First-principles data

| Formula | Symmetry | System | Method | Remark | Result |
|---|---|---|---|---|---|
| Mg7Sn | No. 225 | biaxially strained by +3% in the (001) plane | hybrid DFT (HSE06) | - | calculated energy band gap 0.00 eV |
| Mg2PbZnTe4 | No. 6 | - | DFT (r2SCAN) | - | E_form -0.69 eV per atom |
| Ti8AgPdZn2 | No. 139 | -0.5% [001] uniaxial strain | hybrid DFT (HSE06) | - | mean density of states in a window of roughly ±0.4 eV centred on EF 0.429 states/eV per atom |
| Nb3TiSi2Sn2 | No. 187 | - | M06-SX | - | mean density of states in a window of roughly ±0.4 eV centred on EF 0.345 states/eV per atom |
| Au2HgSiSe4 | No. 31 | - | EV93 | - | conduction-band effective mass 0.47 m_0 |
| Ba2MgB2O6 | R-3m | - | GW (G₀W₀@PBE) | - | calculated direct gap Eg,dir 6.910 eV |
| La2CuSn6 | No. 38 | biaxially strained by +2% in the (001) plane | DFT (PBEsol) | - | mean density of states in a window of roughly ±0.2 eV centred on EF 0.296 states/eV per atom; ΔE vs. the undeformed cell 7.961 meV/atom; ⟨σ∥⟩ (tension positive) 2.385 GPa |
| ZnSnGeO5 | No. 15 | - | SevenNet-l3i5 (machine-learned potential) | without LO-TO splitting | highest Γ-point phonon frequency 787 cm-1 |
| CoPt6In | P4/mmm | - | DFT (r2SCAN) | not the ground state | volume 15.4 Å³ per atom |
| BaCaBiBr | No. 166 | - | rSCAN | - | calculated direct gap Eg,dir 2.227 eV |
| MgIn2S4 | No. 186 | +1% strain along [1-100], no Poisson relaxation | r2SCAN+D3(BJ) | - | calculated direct gap Eg,dir 0.939 eV |
| BaSrCr4O8 | No. 162 | - | BEEF-vdW | - | net magnetization 0.86 μB per atom |